Task: estimate the DFT (r2SCAN) result for H interstitial in amorphous In-Hf-Zn-O (In:Hf:Zn = 3:1:2) (mean over O sites bonded to 2 In + 2 Hf) (remark: a learned potential made the glass; not checked against measurements).
Answer: energy relative to the average O site (charge +1) 0.34 eV

Q: What does DFT (r2SCAN) give for H interstitial in amorphous In-Al-Zn-O (In:Al:Zn = 3:1:2) (mean over O sites bonded to 3 In + 1 Al) (remark: a learned potential made the glass; not checked against measurements)?
A: The energy relative to the average O site (charge +1) is 0.31 eV.